First-principles data

## TaW3 (space group R-3m)
LDA results
computed band gap: 0.00 eV

## ordered Mg0.5Zn0.5Te (space group #160), (11-20)-oriented surface, 4.4 Å thin film
HSE06@PBE results
computed band gap: 3.40 eV

## ordered W0.5Mo0.5Te2 (space group #6), 2D sheet, 1L nanosheet
LDA results
computed band gap: 0.00 eV

## Cd2 Mg1 O3 (space group #8)
r2SCAN results
computed band gap: 1.01 eV

## In1 O4 Ta1 (space group #63)
PBE0 results
computed band gap: 5.25 eV

## CuPt-type In0.5Ga0.5As, (11-20)-oriented surface, 8.4 Å thin film
PBEsol results
computed band gap: 0.92 eV
experiment: In0.5Ga0.5As (alloy, F-43m): band gap = 0.72 eV (polycrystal, 300 K, direct, n = 5e16 to 2.5e18 cm-3, photoconductivity)

## Bi1 Na1, thin film exposing the (110) face, ~12 Å thick ({100} of the parent cubic lattice)
RPBE results
computed band gap: 0.00 eV

## Ti2InC (space group P63/mmc)
PBE results
computed band gap: 0.00 eV
experiment: band gap = 0 eV (a metal, no gap)

## Al3B2P2As3 (space group R3m), (11-20) surface, 7.5 Å film
PBE results
computed band gap: 0.81 eV

## O3 Pd1 Sr2 (space group #71), (001)-oriented surface, 6.4 Å thin film
PBEsol results
computed band gap: 0.23 eV

## cinnabar HgTe (space group #152)
PBE+D3(BJ) results
computed band gap: 0.36 eV
experiment: HgTe (zincblende, F-43m): band gap = 0.0 eV (298 K, zero-gap, direct)

## ordered Ga0.5Al0.5Sb (space group #156), (11-20)-oriented surface, 11.0 Å thin film
PBE0@PBE results
computed band gap: 2.04 eV

## As2 Mn1 Ni1 O6 (space group #160)
WC results
computed band gap: 0.56 eV

## In, thin film exposing the (001) face, ~7 Å thick, outermost In replaced by Ni
PBE results
computed band gap: 0.00 eV

## Hf1 N1 Zr1 (space group #31)
PBEsol results
computed band gap: 0.00 eV

## zincblende ZrC
HSE06 results
computed band gap: 0.91 eV

## Ga1 In1 O3 (space group #161)
HSE06@PBE results
computed band gap: 3.31 eV
experiment: Ga1 In1 O3 (β-Ga2O3 type, C2/m): band gap = 3.3 eV (approximate)

## Br3 Cl3 Cr1 V1, 2D sheet
MS2 results
computed band gap: 1.42 eV

## half-Heusler ScAuSn (space group F-43m)
PBEsol results
remark: doubtful: the gap is so narrow that the bands may be crossed or inverted
computed band gap: 0.12 eV

## As3 Mo1 Ta1 W1 (space group #6)
r2SCAN results
computed band gap: 0.00 eV

## Ba1 Pb1 S1 Se1 (space group #160), (11-20)-oriented surface, 4.5 Å thin film
HSE06@PBE results
computed band gap: 3.07 eV

## GeSiO4 (space group C2221), (110) surface, 5.1 Å film
PBE results
computed band gap: 4.17 eV

## Al2 Cl3 Ga2 P3, thin film exposing the (100) face, ~10 Å thick, indexed on the ordered crystal's axes, outermost P replaced by N
PBEsol results
computed band gap: 2.12 eV

## In1 K2 Tl1 (space group #216), (110)-oriented surface, 5.8 Å thin film
PBE results
computed band gap: 0.00 eV